With DD-r2SCAN, we obtain for Co incorporated on the Hf sublattice (Co_Hf) in monoclinic HfO2 (μ_tot(q = +2) = 3 μB, μ_tot(q = +1) = 2 μB, q = +2 in a metastable atomic configuration) (remark: the same atoms are lower as another defect; the spin is unsure; the carrier changes its orbital on the way; the host also self-traps holes; from an extrapolated curve; such barriers missed their lab check, and real ones can be far lower) a classical hole capture barrier at charge +1 from the configuration coordinate diagram of 0.07 eV and a Marcus barrier for hole capture in charge state +1 of 0.08 eV.